{"formula": "H3NO6Sr2", "sg": "P-62m", "case": "native strontium interstitial (Sr_i)", "xc": "r2SCAN with HSE06 band edges", "remark": "further charges may be stable", "unpaired-electron count n_unp at a net charge of 0": 2}